First-principles data

| Crystal | Space group | Method | Result |
|---|---|---|---|
| Al₆Ti₃Zr₂Hf | C2/m, monoclinic | DFT-r2SCAN | mean separation ⟨d⟩ between hafnium and its 12 closest neighbors 2.912 Å; mean separation ⟨d⟩ between zirconium and its 12 closest neighbors 2.922 Å |
| ordered Hf₀.₅Zr₀.₅Pb₂ | P-1, triclinic | DFT-PBEsol | mean separation ⟨d⟩ between hafnium and its 12 closest neighbors 3.295 Å |
| ordered Hf₀.₅Ti₂.₅In | Cmmm, orthorhombic | DFT-r2SCAN | mean separation ⟨d⟩ between hafnium and its 12 closest neighbors 2.988 Å |
| Al₆Cu₃Sc₂Hf | C2/m, monoclinic | DFT-r2SCAN | mean separation ⟨d⟩ between hafnium and its 12 closest neighbors 2.827 Å; mean separation ⟨d⟩ between scandium and its 12 closest neighbors 2.830 Å |